DFT results

- HfI2Cl in Ama2: r2SCAN+D3(BJ) mass per unit volume 5.543 g/cm3, avg. NN distance r<sub>NN</sub> 2.702 Å, unit-cell parameter a 6.222 Å, unit cell dimension b 7.278 Å, lattice parameter c 12.38 Å, mean interatomic distance between hafnium and its 8 nearest neighbouring atoms 2.845 Å